tetragonal LaSb₂B₂N in #139 / PBEsol / enthalpy of formation -0.11 eV atom⁻¹
VTa4MoC6 in P-3m1 / LDA (remark: doubtful: it includes the strain energy of another functional's geometry) / enthalpy of formation -0.50 eV atom⁻¹
MoWC2 in P63/mmc / RPA@r2SCAN / enthalpy of formation -0.07 eV atom⁻¹
tetragonal ZnNaKTe₂ in #119 / HSE06 / enthalpy of formation -0.84 eV atom⁻¹
SrAuLiSi2 in I-4m2 / r2SCAN+SOC / enthalpy of formation -0.54 eV atom⁻¹
cubic Cu₄RhCa in #216 / vdW-DF3-opt2 / enthalpy of formation -0.11 eV atom⁻¹
InAl4As4P in R3m / PET-MAD-S 1.6+D3(BJ) (machine-learned potential) / enthalpy of formation -0.55 eV atom⁻¹
tetragonal TiTe₄ in #124 / BEEF-vdW / enthalpy of formation -0.38 eV atom⁻¹